DFT results

Within LDA, a 2D sheet of TaS2 is found to have a work function Φ of 5.3 eV.
Within WC, a sheet of C (two layers, parallel, C over C) is found to have a work function Φ of 4.6 eV.